Computed values

Formula; Case; Method; Remark; Quadrupole coupling C_Q of ¹⁷O [MHz]
am-InGaZnO₄; O atom (bonded to 2 In, 1 Ga and 1 Zn at 2.03 to 2.24 Å), quenched structure 6, no defects; HSE06 on r²SCAN geometries; "such values missed their lab check; a learned potential made the glass"; 4.41